DFT results

Q: What does r2SCAN meta-GGA give for MnFeGe in P-3m1?
A: The theoretical Eg is 0.00 eV.